Formula  Symmetry  System  Functional  Density of electronic states g(E) within roughly 0.4 eV on either side of the Fermi level [states/eV per atom]
Pd5Al3  Pbam  Cd substituting for Pd (next to 6 Al and 7 Pd), 1 in 20  v2-sregTM  0.348